Formula  System  Functional  Remark  Energy of the initial state relative to the neutral site alone and H2 in the gas [eV]  Energy of the transition state relative to the neutral site alone and H2 in the gas [eV]  Energy of the final state relative to the neutral site alone and H2 in the gas [eV]
near-interface regular Al–O bond, a-ZrO2 on a-Al2O3  1.0 Å into the amorphous Al2O3 from interface 1, total charge 0, reaction: Al-O + H2 → Al-H + H-O  RPBE  one path at one site in one model; not checked against measurements  2.04  2.52  2.21